Simulation summary

An O atom (bonded to 2 Si at 1.63 to 1.65 Å with an angle of 168°; 2.9 Å from the defect's centre; 1.3 Å into the amorphous SiO2 from the interface) at a regular Si-Si bond with added N (charge 0; spin moment 1 μB; 1.2 Å into the Si from the interface) in a stack of nitrided SiO2 layer on (001)-oriented Si was studied in HSE06 ΔSCF (remark: atoms' shifts narrowly missed their lab check; one small model of the interface; the mean of any spin-split line), where its core-level O 1s binding-energy shift (relative to the mean line inside the amorphous SiO2 without the defect) equals -0.36 eV.
Within HSE06 ΔSCF on r²SCAN geometries, Si on Al's site next to Zn on Al's site in α-Al2O3 in R-3c (charge 0, atom: O with 1 Si at 1.82 Å, 2 Al at 1.84 to 1.88 Å and 1 Zn at 2.25 Å, 1.8 Å from the defect) (remark: such values missed their lab check) is found to have a core-level O 1s binding-energy shift (relative to the perfect crystal) of -0.03 eV.
An O atom (in C4H12NO3Si; bonded to H and O; donating an H bond to O) of the adsorbed product of the step O-SiH2(NEt2)* + O3 → O-SiH(NEt2)(OOOH)* (earlier: SiH2(NEt2)2 binds at O-H and loses NEt2 as HNEt2) on (101) surface of α-cristobalite SiO2 with a single-silanol density of 4.9 nm⁻² (surface coverage 0.61 nm⁻²) was studied in HSE06 ΔSCF on r²SCAN+rVV10 geometries (remark: not checked against measurements; the product may have lower forms; less sure, as electrons probably drifted into a level that the hole pulls down), where its core-level O 1s binding-energy shift (relative to O bonded to O in gaseous O3) equals -1.81 eV.
An O atom (neighbours In at 2.03 Å (which has 5 O), In at 2.11 Å (5 O), In at 2.19 Å (4 O); 2.59 Å from the defect) at an O vacancy (charge +2; the missing O was bonded to 3 In; nearest metals In at 2.3 Å, In at 2.5 Å, In at 2.8 Å, In at 3.0 Å and In at 3.1 Å) in amorphous 4:1:1 indium-gallium-zinc oxide was studied in HSE06 ΔSCF on r²SCAN geometries (remark: not checked against measurements; a learned potential made the glass; without the cell's charged background, about 0.2 eV higher per unit of positive charge), where its core-level O 1s binding-energy shift (relative to its element's mean in the defect-free film) equals -0.30 eV.
Within HSE06 ΔSCF on r²SCAN geometries, the O atom (of those within 4 Å) whose 1s level changes most at an O vacancy (charge +2) in amorphous In-Zn oxide (In:Zn = 1:2) (remark: not checked against measurements; a learned potential made the glass; without the cell's charged background, about 0.2 eV higher per unit of positive charge; some sites aren't minima in HSE06; some sites include a lasting rearrangement of the glass) is found to have a core-level O 1s binding-energy shift (relative to its element's mean in the defect-free film, mean over 31 sites) of 0.33 eV, a core-level O 1s binding-energy shift (relative to its element's mean in the defect-free film, lowest of 31 sites) of -0.90 eV, a core-level O 1s binding-energy shift (relative to its element's mean in the defect-free film, highest of 31 sites) of 1.04 eV, a core-level O 1s binding-energy shift (relative to its element's mean in the defect-free film, mean over the 3 sites where it's bonded to 2 In and 1 Zn) of -0.04 eV, a core-level O 1s binding-energy shift (relative to its element's mean in the defect-free film, mean over the 8 sites where it's bonded to 2 In and 2 Zn) of 0.31 eV and a core-level O 1s binding-energy shift (relative to its element's mean in the defect-free film, mean over the 10 sites where it's bonded to 1 In and 3 Zn) of 0.48 eV.
Within PBEsol ΔSCF on HSE06 geometries, an O atom (bonded to 1 S at 1.53 Å and 1 Ga at 1.92 Å with an angle of 131°; bonded to the added S; 3.4 Å into the amorphous InGaZnO4 from the interface) at an O vacancy with added S (charge +6; 2.8 Å into the amorphous InGaZnO4 from the interface) in a stack of non-crystalline SiO2 layer over a non-crystalline InGaZnO4 underlayer (remark: atoms' shifts narrowly missed their lab check; one small model of the interface; includes a wider rearrangement of the stack; an unsure alignment; atoms move off their sites; the passivant doesn't stay bonded at the defect) is found to have a core-level O 1s binding-energy shift (relative to the mean line inside the amorphous InGaZnO4 without the defect) of 2.30 eV, an initial-state part of the O 1s shift (relative to the mean line inside the amorphous InGaZnO4 without the defect) of 1.68 eV and a final-state (screening) part of the O 1s shift (relative to the mean line inside the amorphous InGaZnO4 without the defect) of 0.62 eV.
An O atom (neighbours Ga at 1.85 Å (which has 5 O), Ga at 1.92 Å (4 O), Ga at 1.96 Å (4 O); 2.35 Å from the defect) at an O vacancy holding one H (charge -1; as H on metal; the missing O was bonded to 3 Ga; nearest metals Ga at 1.5 Å, Ga at 1.7 Å, Ga at 2.0 Å, Ga at 3.1 Å and Ga at 3.3 Å) in amorphous Ga2O3 (a-Ga2O3) was studied in r²SCAN ΔSCF (remark: not checked against measurements; a learned potential made the glass; metals trap two of the electrons; without the cell's charged background, about 0.2 eV higher per unit of positive charge), where its core-level O 1s binding-energy shift (relative to its element's mean in the defect-free film) equals -0.50 eV.
Within PBEsol ΔSCF on HSE06 geometries, an added O atom (bonded to 4 Hf at 2.13 to 2.39 Å; 1.7 Å into the amorphous HfO2 from the interface) at interstitial O (charge +2; 1.8 Å into the amorphous HfO2 from the interface) in a stack of non-crystalline HfO2 layer over a non-crystalline SiO2 underlayer (remark: atoms' shifts narrowly missed their lab check; one small model of the interface; includes a wider rearrangement of the stack; atoms move off their sites) is found to have a core-level O 1s binding-energy shift (relative to the mean line inside the amorphous HfO2 without the defect) of 0.76 eV, an initial-state part of the O 1s shift (relative to the mean line inside the amorphous HfO2 without the defect) of 0.78 eV and a final-state (screening) part of the O 1s shift (relative to the mean line inside the amorphous HfO2 without the defect) of -0.02 eV.
Within HSE06 ΔSCF on r²SCAN geometries, an O atom (neighbours Ga at 1.88 Å (which has 4 O), Ga at 1.92 Å (4 O), Ga at 1.95 Å (5 O); 2.45 Å from the defect) at an O vacancy holding one H (charge -1; as H on metal; the missing O was bonded to 2 Ga and 1 Zn; nearest metals Ga at 1.3 Å, Ga at 1.7 Å, Zn at 2.1 Å, Ga at 3.0 Å and Ga at 3.5 Å) in amorphous 1:4:1 indium-gallium-zinc oxide (remark: not checked against measurements; a learned potential made the glass; metals trap two of the electrons, and in HSE06 such forms are almost never as stable as charge +1; without the cell's charged background, about 0.2 eV higher per unit of positive charge) is found to have a core-level O 1s binding-energy shift (relative to its element's mean in the defect-free film) of 0.66 eV.
Within r²SCAN ΔSCF, the O atom (of those within 4 Å) whose 1s level changes most at an O vacancy (charge 0) in amorphous In-Ga-Zn oxide (In:Ga:Zn = 2:1:3) (remark: not checked against measurements; a learned potential made the glass; some sites may ionize in a larger cell; some sites include a lasting rearrangement of the glass) is found to have a core-level O 1s binding-energy shift (relative to its element's mean in the defect-free film, mean over 27 sites) of -0.14 eV, a core-level O 1s binding-energy shift (relative to its element's mean in the defect-free film, lowest of 27 sites) of -1.12 eV, a core-level O 1s binding-energy shift (relative to its element's mean in the defect-free film, highest of 27 sites) of 0.62 eV, a scatter (1σ) of the core-level O 1s binding-energy shift (over 27 sites) of 0.44 eV, a core-level O 1s binding-energy shift (relative to its element's mean in the defect-free film, mean over the 3 sites where it's bonded to 2 In and 1 Ga) of -0.05 eV and a core-level O 1s binding-energy shift (relative to its element's mean in the defect-free film, mean over the 4 sites where it's bonded to 2 In and 2 Zn) of -0.35 eV.
A Hf substitutional on La in hexagonal lanthana (charge +1, on the O site with 4 La at 2.37 to 2.45 Å, atom: O with 4 La at 2.30 to 2.57 Å and 3 O at 2.85 to 2.87 Å, part of the defect) was studied in PBEsol ΔSCF on r²SCAN geometries (remark: such values missed their lab check), where its core-level O 1s binding-energy shift (relative to the mean over O's sites in the perfect crystal) equals -0.02 eV.
Within r²SCAN ΔSCF, an O atom (neighbours Zn at 1.90 Å (which has 3 O), Zn at 1.90 Å (4 O), In at 2.06 Å (6 O); 3.2 Å from the defect) at an O vacancy with one H 3.2 Å away (charge -1; as H on metal; the missing O was bonded to 1 In, 1 Ga and 1 Zn; the metals nearest to the vacant site are In at 1.7 Å, In at 2.0 Å, In at 2.3 Å, Zn at 2.3 Å and Zn at 3.7 Å) in amorphous In-Ga-Zn oxide (In:Ga:Zn = 5:1:6) (remark: not checked against measurements; a learned potential made the glass; the structure isn't a minimum in HSE06; metals trap two of the electrons, and in HSE06 such forms are almost never as stable as charge +1; without the cell's charged background, about 0.2 eV higher per unit of positive charge) is found to have a core-level O 1s binding-energy shift (relative to its element's mean in the defect-free film) of -0.36 eV.